{"compound": "the transition state of the gas-phase silylation Al(CH3)3 + SiH2Cl2 → Al(SiHCl2)(CH3)2 + CH4", "system": "singlet path", "method": "ωB97X-D3(BJ)", "imaginary frequency magnitude [cm⁻¹]": 1333, "bond length d_Al–H of the additional bond between the two reacting species [angstrom]": 1.66, "Mayer bond index of the additional Al–H bond joining the two reactants": 0.27, "net charge of the first reactant fragment from Hirshfeld population analysis [e]": 0.07}
{"compound": "transition state of the gas-phase oxygen transfer Ru(tmm)(CO)2 + N2O → RuO(tmm)(CO)2 + N2", "system": "singlet path; tmm: trimethylenemethane", "method": "ωB97X-D3(BJ)", "imaginary frequency magnitude [cm⁻¹]": 772, "net charge of the first reactant fragment from Hirshfeld population analysis [e]": 0.03}
{"compound": "transition state of the gas-phase oxidative addition MoCp2 + Si2H6 → Mo(SiH3)2Cp2", "system": "on the triplet potential energy surface", "method": "ωB97X-D3(BJ)", "imaginary frequency magnitude [cm⁻¹]": 123, "net charge of the first reactant fragment from Hirshfeld population analysis [e]": 0.25, "sum of atomic spin populations over the first reactant": 1.66}
{"compound": "transition structure for MoH(CH3)(CO)5 formation from Mo(CO)5 and CH4 by gas-phase oxidative addition", "system": "on the singlet surface", "method": "ωB97X-D3(BJ)", "imaginary frequency magnitude [cm⁻¹]": 550, "bond length d_C–H of the additional bond between the two reacting species [angstrom]": 1.91, "Mayer bond index of the additional C–H bond joining the two reactants": 0.13, "net charge of the first reactant fragment from Hirshfeld population analysis [e]": 0.13}
{"compound": "transition state of the gas-phase ligand exchange SiCl4 + SiH2Cl2 → SiHCl3 + SiHCl3", "system": "on the singlet surface", "method": "ωB97X-D3(BJ)", "imaginary frequency magnitude [cm⁻¹]": 148, "Si–Si distance (additional bond between the reactants) [angstrom]": 2.96, "MBO(Si–Si) for the extra bond between the two reactants": 0.14, "net charge of the first reactant fragment from Hirshfeld population analysis [e]": 0.03}
{"compound": "the transition state of the gas-phase abstraction WO2Cl2 + CH3 → WO2Cl + CH3Cl", "system": "doublet path", "method": "ωB97X-D3(BJ)", "imaginary frequency magnitude [cm⁻¹]": 550, "bond length d_W–C of the additional bond between the two reacting species [angstrom]": 3.91, "Mayer bond index of the additional W–C bond joining the two reactants": 0.16, "net charge of the first reactant fragment from Hirshfeld population analysis [e]": -0.12, "sum of atomic spin populations over the first reactant": 0.50}
{"compound": "transition state of the gas-phase ligand exchange RhCp(CO)2 + AlCl3 → RhCl(CO)2 + AlCpCl2", "system": "reaction step 1 of 2 on the singlet potential energy surface", "method": "ωB97X-D3(BJ)", "imaginary frequency magnitude [cm⁻¹]": 107, "net charge of the first reactant fragment from Hirshfeld population analysis [e]": 0.35}
{"compound": "transition state of the gas-phase protolysis ScCp3 + HCOOH → Sc(HCOO)Cp2 + CpH", "system": "on the singlet surface", "method": "ωB97X-D3(BJ)", "imaginary frequency magnitude [cm⁻¹]": 1226, "net charge of the first reactant fragment from Hirshfeld population analysis [e]": 0.01}
{"compound": "the transition state of the gas-phase protolysis TiI4 + (CH3)3CNH2 → Ti((CH3)3CNH)I3 + HI", "system": "singlet path", "method": "ωB97X-D3(BJ)", "imaginary frequency magnitude [cm⁻¹]": 970, "net charge of the first reactant fragment from Hirshfeld population analysis [e]": -0.16}
{"compound": "[SiCl(CH3)3···cyclo-(OSiH2OSiH2OSiH2)]‡ transition state on the gas-phase pathway to Si(CH3)3(OSiH2OSiH2OSiH2Cl)", "system": "singlet path; second reactant: a molecular model of a siloxane ring of three Si; surface modeled: silica", "method": "ωB97X-D3(BJ)", "imaginary frequency magnitude [cm⁻¹]": 150, "net charge of the first reactant fragment from Hirshfeld population analysis [e]": -0.06}
{"compound": "transition state of the gas-phase reaction MoOCl4 + SiF(OH)(OSiH3)2 → MoO(OSiF(OSiH3)2)Cl3 + HCl", "system": "singlet path; second reactant: a molecular model of a silanol beside a fluoride; surface modeled: silica", "method": "ωB97X-D3(BJ)", "imaginary frequency magnitude [cm⁻¹]": 889, "net charge of the first reactant fragment from Hirshfeld population analysis [e]": 0.10}
{"compound": "the transition state of the gas-phase reaction Ru(chd)(CO)2 + C6H5OH → RuH(OC6H5)(chd)(CO)2", "system": "singlet path; second reactant: a molecular model of a phenolic hydroxyl; surface modeled: an oxidised carbon mask, or a resist; chd: 1,3-cyclohexadiene", "method": "ωB97X-D3(BJ)", "imaginary frequency magnitude [cm⁻¹]": 1159, "net charge of the first reactant fragment from Hirshfeld population analysis [e]": 0.26}
{"compound": "transition state of the gas-phase ligand exchange Pt(MeCp)(CH3)3 + SiH3N(CH3)2 → Pt(N(CH3)2)(MeCp)(CH3)2 + SiH3CH3", "system": "on the singlet surface", "method": "ωB97X-D3(BJ)", "imaginary frequency magnitude [cm⁻¹]": 123, "bond length d_Pt–Si of the additional bond between the two reacting species [angstrom]": 2.74, "Mayer bond index of the additional Pt–Si bond joining the two reactants": 0.19, "net charge of the first reactant fragment from Hirshfeld population analysis [e]": 0.17}
{"compound": "the transition state of the gas-phase reaction RuO4 + SiF(OSiH3)3 → RuO3(OSi(OSiH3)3)F", "system": "singlet path; second reactant: a molecular model of a fluoride; surface modeled: silica", "method": "ωB97X-D3(BJ)", "imaginary frequency magnitude [cm⁻¹]": 96, "net charge of the first reactant fragment from Hirshfeld population analysis [e]": 0.21}